According to DFT-r2SCAN, an O atom (bonded to 1 In, 1 Ga and 2 Zn; 2.80 Å from the defect) at an O vacancy (charge +2; the missing O was bonded to 2 In, 1 Ga and 1 Zn; nearest metals In at 2.1 Å, Ga at 2.2 Å, In at 2.3 Å, Zn at 2.6 Å and In at 3.2 Å) in In-Ga-Zn oxide (amorphous, 2:3:1 metal atomic ratio) (remark: such values missed their lab check; a learned potential made the glass; the sign means little, as η is near 1) has a ¹⁷O quadrupole coupling C_Q (eQV_zz/h) of -3.11 MHz and an electric field gradient asymmetry parameter of 0.94.
According to r2SCAN+rVV10, a shorted capacitor of polar (Pca21) Hf0.5Zr0.5O2 (001) between RuAl(110) electrodes (8 cation planes thick, ordered alloy, CsCl-type RuAl strained to fit the film, abrupt single-domain model, polarization counted from cubic fluorite, with 1/2 N added for each outermost cation at its top interface, polarized away from the top interface) (remark: not checked against measurements) has a shift in the top-electrode electron injection barrier, referenced to the stoichiometric interface of 0.12 eV.
According to DFT-r2SCAN, an O atom (bonded to 1 In and 3 Zn; 2.89 Å from the defect) at an O vacancy (charge +2; the missing O was bonded to 1 In and 3 Zn; nearest metals Zn at 2.3 Å, In at 2.4 Å, Zn at 2.8 Å, Zn at 2.9 Å and Zn at 3.0 Å) in amorphous indium-zinc oxide (1:2 In:Zn) (remark: not checked against measurements; a learned potential made the glass; without the cell's charged background, about 0.2 eV higher per unit of positive charge; with the core hole its sign may differ) has an initial-state O 1s core-level shift (CLS) from the mean O binding energy in the defect-free film of 0.72 eV and an initial-state contribution to the O 1s binding energy shift, referenced to the same atom with no defect present of 0.52 eV.
At the PBEsol on HSE06 geometries level, the scandium-nitrogen pair (Sc<sub>Hf</sub>–N<sub>O</sub>) in m-HfO<sub>2</sub> (charge -1, spin 1/2, on the O site with 4 Hf at a mean 2.20 Å, about C1 symmetry, nucleus: Hf with 6 O at 2.03 to 2.29 Å and 1 N at 2.13 Å, 2.13 Å from the atom with the most spin) (remark: this charge is never the stable one; the isotropic part lacks core polarization) shows a ¹⁷⁷Hf Fermi contact hyperfine interaction of -13.6 MHz and a dipolar ¹⁷⁷Hf hyperfine coupling constant T (A∥ = a<sub>iso</sub> + 2T) of 0.85 MHz.
At the rev-vdW-DF2//r2SCAN+rVV10 level, the reaction N-SiF3* + NH3 → N-SiF2(NH2)* + HF (co-reactant's ligand exchange; following N-H* + SiF4 → N-SiF3* + HF; the grafted Si is bonded to one NH of the surface) on β-Si3N4(0001) with 6.0 NH2 and 6.0 NH per nm² (1.50 nm² cell) (remark: not checked against measurements) shows a reactant adsorption energy (negative if bound) of -0.49 eV, an E(separated products) − E(separated reactants) of 0.82 eV, a reaction energy ΔE<sub>r</sub> before product desorption, referenced to the separated reactants of 0.01 eV and an energy of desorption of the volatile reaction product of 0.81 eV.
At the r2SCAN+rVV10//rev-vdW-DF2 level, the reaction CH3CHCH2* → CH3CHCH* + H* on Al/Cu-terminated η2-CuAl(001) (axes b < c < a) (remark: not checked against measurements) shows an energy change of the surface reaction, each species adsorbed on its own of 0.74 eV.
At the DFT-r2SCAN level, rhenium incorporated on the yttrium sublattice (Re<sub>Y</sub>) in trigonal YOF shows a QTAIM charge of the Re atom with the defect in the +4 charge state of 3.12 e, a QTAIM charge of the Re atom with the defect in the +3 charge state of 2.85 e, a QTAIM charge of the Re atom with the defect in the +2 charge state of 2.54 e, a QTAIM charge of the Re atom with the defect in the -1 charge state of 1.24 e, a QTAIM charge of the Re atom with the defect in the -2 charge state of 0.78 e and a QTAIM charge of the Re atom with the defect in the -3 charge state of 0.41 e.
At the r2SCAN-D4/SMD//B3LYP-D4 level, Si-O bond breaking by HF<sub>2</sub>⁻(aq) in a cluster model of hydrogen silsesquioxane (SiH(OSiH<sub>3</sub>)<sub>2</sub>-OSiH<sub>3</sub>) (1 M etchant, 3 more waters treated explicitly, associative channel, distinct from the lowest-lying path found) (remark: this method missed its lab check; rough, as a constrained structure stands in for a saddle) shows an effective activation Gibbs energy at 25 °C (maximum rise above the lowest preceding minimum, reactants included) of 45.2 kJ/mol.
At the RPBE//rev-vdW-DF2 level, CH<sub>3</sub>CH<sub>2</sub>I* → CH<sub>3</sub>CHI* + H* on Rh(111) precovered with 5.0 I/nm² (periodic surface cell of 1.01 square nanometres) (remark: the reactant is unbound in this method, so this means little) shows an activation barrier relative to the adsorbed reactant of 1.51 eV.
At the DD-PBE0 on HSE06 geometries level, Cr on B's site in BN (F-43m) (charge +1, spin 1, about Td symmetry, nucleus: B with 4 N at 1.56 to 1.57 Å, 4.43 Å from the atom with the most spin, mean of 12 alike) shows an a<sub>iso</sub>(¹¹B) of -0.01 MHz, an axial part b of the boron-11 hyperfine tensor (where A∥ = a + 2b) of 0.28 MHz, a nuclear quadrupole coupling constant of ¹¹B of 0.17 MHz and a spin-up minus spin-down electron count in the atom's Voronoi cell of 0.000 electrons.
According to ωB97M-V//ωB97X-D3(BJ), the Ga(CH<sub>2</sub>)(CH<sub>3</sub>)<sub>2</sub> + HBr abstraction channel of the gas-phase Br + Ga(CH<sub>3</sub>)<sub>3</sub> reaction has an Eckart tunneling correction factor for the highest transition state at 100 °C of 1, an Eckart tunneling correction factor for the highest transition state at 200 °C of 1, an Eckart tunneling correction factor for the highest transition state at 300 °C of 1 and an Eckart tunneling correction factor for the highest transition state at 400 °C of 1.
At the HSE06 on r2SCAN geometries level, a Zn atom (bonded to 4 O; 2.76 Å from the defect) at an O vacancy (charge +2; the missing O was bonded to 2 In and 2 Zn; nearest metals Zn at 2.3 Å, In at 2.3 Å, In at 2.3 Å, Zn at 2.8 Å and Zn at 3.2 Å) in In-Ga-Zn oxide (amorphous, 1:1:2 metal atomic ratio) (remark: such values missed their lab check; a learned potential made the glass) shows a ⁶⁷Zn NMR quadrupolar coupling parameter C_Q of 35.3 MHz.
According to r2SCAN+rVV10 on rev-vdW-DF2 geometries, an ordered monolayer of the carboxylic acid C9H18O2 (R-COOH → RCOO* + H*, R = octyl, H* on a surface anion) on bare tetragonal SrTiO3(001), SrO-ended (molecular coverage 3.3 nm⁻², 1 per periodic cell) (remark: this kind of calculation missed its lab check; such changes were mostly too negative) has a coating-induced vacuum level shift without band bending of 1.63 eV.
At the LDA on r2SCAN+rVV10 geometries level, an isolated slab with 6 metal-atom layers built from bulk P42/nmc ZrO<sub>2</sub> in the (101) orientation (Nd one cation layer below the outermost, 2 Nd-for-Zr substitution and 1 missing O per 45 Å² cell, nothing adsorbed, axes of the 3.6 × 3.6 × 5.2 Å cell) (remark: not checked against measurements) shows an E<sub>sol</sub>(Nd), hexagonal Nd<sub>2</sub>O<sub>3</sub> consumed, monoclinic ZrO<sub>2</sub> released of -0.555 eV per Nd and a doping-induced change in the vacuum level difference (dopant-side surface minus opposite surface) of -1.11 eV.
At the DFT-r2SCAN level, 4H-SiC (P63mc) with a substitutional Cd concentration of 1.3×10²¹/cm³ (2.78% of Si lattice sites) (neutral dopant in a periodic supercell, hexagonal site with 4 C neighbors, undoped r2SCAN lattice parameters, 3m site symmetry, without SOC) (remark: not checked against measurements; another form is close in energy, and other methods may prefer it; the valence band edge is ill-defined) shows a computed average energy of the lowest minority-spin dopant band in the gap above the VB edge of 0.13 eV, a computed E<sub>min</sub>(IB, minority spin) − E<sub>VBM</sub> for the lowest in-gap impurity band of -0.15 eV, a computed top of the lowest minority-spin impurity-derived gap band above E<sub>v</sub> of 0.34 eV, a lowest in-gap impurity-band occupancy (minority spin) of 97 %, a Cd weight of the lowest minority-spin impurity band in the band gap of 19 % and a weight of the lowest minority-spin in-gap impurity band on the atoms neighboring Cd of 38 %.
According to DFT-r2SCAN, an O atom (bonded to 2 In and 2 Zn; to 2 In and 1 Zn without the defect; 3.11 Å from the defect) at an O vacancy (charge +2; the missing O was bonded to 1 Ga and 2 Zn; nearest metals Ga at 2.2 Å, Zn at 2.4 Å, Zn at 2.6 Å, Ga at 3.2 Å and Ga at 3.5 Å) in In-Ga-Zn oxide (amorphous, 1:4:1 metal atomic ratio) (remark: such values missed their lab check; a learned potential made the glass; includes a lasting rearrangement of the glass) has a ¹⁷O quadrupole coupling C_Q (eQV_zz/h) of 3.86 MHz and an electric field gradient asymmetry parameter of 0.14.